First-principles data

Compound  Symmetry  Case  Method  Average volume per atom [Å³ per atom]
ThIr2Si2  P4/nmm  +3% biaxial strain in the (001) plane  r2SCAN  18